Calculated properties

## Zn2GaVN4 (Pbca)
HSE results
theoretical min. direct gap: 3.08 eV
theoretical E_g (with SOC): 3.02 eV

## beryllium chromium oxide BeCrO₄ (P3₁21)
HSE results
theoretical min. direct gap: 3.96 eV